First-principles data

Within HSE06+D3, LiYSn3Te5 (R3m) is found to have a formation energy of -0.78 eV/atom.
LuCu6Ta7O22 (R-3) was studied in r2SCAN meta-GGA, where its formation energy equals -2.47 eV/atom.